Computed values

[N12] Mg2ScTi3S8 (R-3m), neutral point defect Sc_Ti, calculated in a cell of 28 atoms: N(E) within ~0.4 eV of E_F = 0.691 states/eV per atom
[DFT (LDA)] Zr3Ti3GaSb2 (P-62m), neutral point defect Ti_Sb, calculated in a cell of 27 atoms: N(E) within ~0.4 eV of E_F = 0.874 states/eV per atom